Calculated properties

o-HfO2 [Pca21], complex formed by a magnesium atom occupying a hafnium lattice site and a scandium atom occupying a hafnium lattice site, charge 0, spin 1/2, about C1 symmetry, nucleus: Sc with 6 O at 2.02 to 2.26 Å, part of the defect, 4.17 Å from the atom with the most spin
functional: DD-PBE0 on HSE06 geometries
remark: not checked against measurements; a lower, rearranged state exists; the electron may be partly the host's own; the sign means little, as η is near 1
quadrupole coupling eQVzz/h of ⁴⁵Sc: -18.3 MHz